Relaxed structures from a DFT study of RuCp2 adsorbed on bare 4H-SiC(11-20)

They can include metastable forms and reference structures, such as a clean host or a free molecule. Learned potentials proposed many of the starting structures, and made any amorphous part.

A slab (C66H10RuSi56), relaxed in r2SCAN+rVV10 with the first 48 atoms held:
133
Lattice="10.6518 0 0 0 10.0683 0 0 0 30" pbc="T T F"
C 5.322 3.176 5
C 10.648 3.176 5
C 0.009 8.21 5
C 5.334 8.21 5
C 3.58 0.685 5.093
C 8.906 0.686 5.093
C 1.751 5.72 5.093
C 7.077 5.72 5.093
Si 0.177 4.915 5.233
Si 5.503 4.915 5.233
Si 5.154 9.95 5.233
Si 10.48 9.95 5.233
Si 3.742 2.418 5.278
Si 9.068 2.418 5.278
Si 1.589 7.452 5.278
Si 6.915 7.453 5.278
Si 2.654 0.008 6.533
Si 7.98 0.009 6.532
C 0.896 0.635 6.545
C 6.222 0.635 6.545
Si 0.884 2.519 6.497
Si 6.21 2.519 6.497
Si 2.677 5.043 6.533
Si 8.003 5.043 6.533
C 4.435 5.669 6.545
C 9.761 5.669 6.545
Si 4.447 7.553 6.497
Si 9.773 7.553 6.497
C 2.646 3.164 6.559
C 7.971 3.164 6.558
C 2.685 8.198 6.559
C 8.011 8.198 6.559
C 3.536 0.614 8.109
C 8.862 0.615 8.109
Si 3.553 2.506 8.117
Si 8.879 2.507 8.117
C 0.009 3.133 8.095
C 5.335 3.133 8.095
Si 0.018 5.021 8.114
Si 5.344 5.021 8.114
C 1.795 5.648 8.109
C 7.121 5.649 8.109
Si 1.778 7.54 8.117
Si 7.104 7.542 8.118
C 5.322 8.167 8.096
C 10.648 8.167 8.095
Si 5.313 10.055 8.114
Si 10.639 10.055 8.114
C 0.889 0.62 9.641
C 6.212 0.617 9.643
Si 0.883 2.515 9.647
Si 6.207 2.514 9.644
C 2.658 3.144 9.648
C 7.985 3.142 9.644
Si 7.999 5.029 9.638
C 9.778 5.648 9.638
C 4.44 5.651 9.643
Si 4.442 7.544 9.64
Si 9.78 7.539 9.637
C 8.002 8.178 9.642
Si 2.662 10.06 9.647
Si 7.99 10.066 9.643
Si 2.662 5.033 9.662
C 2.668 8.173 9.655
C 3.531 0.611 11.188
C 8.867 0.617 11.178
Si 3.542 2.506 11.179
Si 8.884 2.51 11.171
C 0.011 3.129 11.195
C 5.327 3.133 11.192
Si 0.015 5.019 11.186
Si 5.334 5.021 11.171
C 1.791 5.647 11.216
C 7.113 5.643 11.165
Si 1.792 7.535 11.207
Si 7.097 7.533 11.155
C 0.018 8.181 11.182
C 5.319 8.166 11.186
Si 5.309 10.054 11.167
Si 10.643 10.064 11.165
Si 7.983 0.004 12.744
C 0.888 0.616 12.748
C 6.229 0.639 12.727
C 2.634 3.154 12.744
C 7.974 3.155 12.731
Si 8.021 5.041 12.727
C 4.423 5.663 12.746
C 9.77 5.661 12.693
Si 9.773 7.519 12.69
C 8.028 8.197 12.698
Si 0.855 2.533 12.823
Si 6.214 2.517 12.778
Si 2.654 5.04 12.814
Si 4.443 7.554 12.78
C 2.679 8.191 12.764
Si 2.655 10.064 12.77
Si 3.738 2.412 14.007
Si 9.071 2.413 14.027
Si 5.513 4.892 14.013
Si 6.928 7.454 13.959
Si 5.167 9.964 14.035
Si 10.462 9.97 14.044
C 7.068 5.722 14.148
C 3.584 0.679 14.213
C 8.879 0.662 14.227
Si 1.76 7.481 14.248
C 5.37 8.234 14.247
C 5.327 3.16 14.291
C 10.623 3.192 14.297
Si 0.019 5.021 14.254
C 1.73 5.683 14.262
C 10.649 8.163 14.288
H 4.905 6.382 15.469
C 10.08 7.537 15.587
C 9.933 5.961 15.693
H 9.104 7.996 15.822
H 8.886 5.695 15.867
C 4.326 6.263 16.372
Ru 2.146 6.461 16.424
H 3.953 4.069 16.702
C 0.416 7.84 16.705
C 0.135 5.61 16.886
H 4.316 8.425 16.91
C 3.833 5.091 17.028
H 0.626 8.873 16.971
C 4.034 7.415 17.159
H 0.101 4.615 17.314
C 0.437 6.773 17.636
C 3.18 5.534 18.198
C 3.303 6.961 18.279
H 0.663 6.834 18.691
H 2.651 4.907 18.901
H 2.905 7.583 19.067
